DFT results

| formula | symmetry | method | average net Bader charge per Sc atom [e] | average net Bader charge per Pd atom [e] |
|---|---|---|---|---|
| Sc11Mg9Pd4 | Cmmm, orthorhombic | r2SCAN meta-GGA | 1.15 | -2.94 |